| Formula | Space group | Functional | Width of the central 80% of the occupied Au d states [eV] |
|---|---|---|---|
| CaLa2Au3Pb3 | Imm2 | r2SCAN | 0.91 |